DFT results

When PdRh₄La₇ (Cm) is calculated with r²SCAN, the mean atoms-in-molecules (AIM) charge on La is 1.23 e, the mean atoms-in-molecules (AIM) charge on Rh is -1.76 e and the mean atoms-in-molecules (AIM) charge on Pd is -1.54 e. We ran r²SCAN on Sn₃CoSc (Cmmm) and found that its mean atoms-in-molecules (AIM) charge on Sc is 1.54 e, its mean atoms-in-molecules (AIM) charge on Co is -0.75 e and its mean atoms-in-molecules (AIM) charge on Sn is -0.26 e.